Computed values

## bare RuAl (110) substrate, surface Ru atom (bonded to H, 6 Al and 4 Ru, and to C and Pt of the adsorbate; 0.2 Å above the adsorbate-free surface's top heavy atom) beside reacted Pt(MeCp)Me3 (split into C8H12Pt (on Al and Ru), CH3 (on Al and Ru) and H (on Ru)), adsorption density 1.00 nm⁻²
r2SCAN+rVV10 results
remark: other products may be lower
bond length Ru-Pt (to the adsorbate): 2.68 Å